Calculated properties

[r²SCAN+rVV10] orthorhombic ZnAg2Br3Cl in No. 31: net magnetic moment μ = 0.0 μB per atom
[r2SCAN] TiTaC2 in R-3m: net magnetic moment μ = 0.0 μB per atom
[PBEsol] hexagonal Be3Cr2B in No. 194: net magnetic moment μ = 0.0 μB per atom
[r2SCAN] cubic Tl2Cu in No. 225: net magnetic moment μ = 0.0 μB per atom
[r2SCAN] tetragonal NbTiScO6 in No. 77: net magnetic moment μ = 0.0 μB per atom
[r²SCAN+rVV10] orthorhombic CsBrCl2 in No. 62: net magnetic moment μ = 0.0 μB per atom
[r²SCAN+D4] orthorhombic PSeCl9 in No. 46: net magnetic moment μ = 0.0 μB per atom
[LDA] ThBi in Pm-3m: net magnetic moment μ = 0.0 μB per atom
[r2SCAN] orthorhombic BiIn13Ba2Te2 in No. 63: net magnetic moment μ = 0.0 μB per atom
[r2SCAN] rhombohedral HfNaS2 in No. 166: net magnetic moment μ = 0.0 μB per atom
[r2SCAN] MoSi2-type PdZr2: net magnetic moment μ = 0.0 μB per atom
[r²SCAN+rVV10] orthorhombic SnPtSr in No. 62: net magnetic moment μ = 0.0 μB per atom
[r²SCAN+rVV10] cubic Nd4CN3 in No. 221 (remark: 4f moments left out): net magnetic moment μ = 0.0 μB per atom
[r²SCAN+rVV10] tetragonal NdB4 in No. 127 (remark: 4f moments left out): net magnetic moment μ = 0.0 μB per atom
[r²SCAN+rVV10] SrCaGa6 in Imma: net magnetic moment μ = 0.0 μB per atom
[r²SCAN+D4] ZrCl3 in C2/m: net magnetic moment μ = 0.0 μB per atom
[r2SCAN] MgNi3C in Pm-3m (remark: the magnetic order is undecided): net magnetic moment μ = 0.1 μB per atom
[PBEsol] orthorhombic Ti3C2 in No. 71: net magnetic moment μ = 0.0 μB per atom
[r²SCAN+rVV10] monoclinic RbOCN in No. 8: net magnetic moment μ = 0.0 μB per atom
[r2SCAN] AcRu2In2B in Cmcm: net magnetic moment μ = 0.0 μB per atom
[r²SCAN+U+rVV10] orthorhombic VNa2Br2Cl2 in No. 65: net magnetic moment μ = 0.0 μB per atom
[r²SCAN+rVV10] β-SrBr2: net magnetic moment μ = 0.0 μB per atom
[r²SCAN+rVV10] NH4Li2Be2F7 in Pnma: net magnetic moment μ = 0.0 μB per atom
[r2SCAN] trigonal BiLi3Br6 in No. 157: net magnetic moment μ = 0.0 μB per atom